First-principles data

We ran r²SCAN+rVV10 on a surface O atom (bonded to 3 Cu, and to Al of the adsorbate; 0.4 Å below the adsorbate-free surface's top heavy atom) beside reacted AlEt3 (split into C4H10Al (on Cu and O) and C2H5O (with O from the slab, with no bond to the surface)) on clean (111) surface of Cu₂O (surface coverage 0.81 nm⁻²) (remark: another termination may be more stable; the surface is metastable, as it has a lower form; other products may be lower) and found that its smallest bond length d(O–Cu) is 1.85 Å, its largest bonded O–Cu distance is 1.97 Å and its O–Al(ads) bond length is 1.80 Å.